The (110) surface plane of AgZn₂GaO₄ (Pmn2₁, orthorhombic) was studied in r²SCAN, where its ionisation energy equals 5.99 eV.

Within r2SCAN+rVV10, the (100) surface plane of Sn₂Te₅ (C2/m, monoclinic) is found to have an ionisation energy of 4.69 eV.

Within r2SCAN+rVV10, the (102) surface plane of NdCuS₂ (P2₁/c, monoclinic) (remark: 4f levels left out) is found to have an ionisation energy of 4.67 eV.

The (001) surface plane of Si₂Te (P1̄, triclinic) was studied in r2SCAN+U+rVV10, where its ionisation energy equals 4.58 eV.

The (110) surface plane of chalcopyrite AgGaTe₂ was studied in r2SCAN+rVV10, where its ionisation energy equals 5.39 eV.

The (010) surface plane of Bi₂MgO₅ (Pbca, orthorhombic) was studied in r²SCAN, where its ionisation energy equals 4.84 eV.

Within r2SCAN+rVV10, the (130) surface plane of RbNd₂CuS₄ (Cmcm, orthorhombic) (remark: 4f levels left out) is found to have an ionisation energy of 4.29 eV.

The (101̄2) surface plane of Mg₂ZnO₃ (P3̄m1, trigonal) was studied in r²SCAN, where its ionisation energy equals 5.21 eV.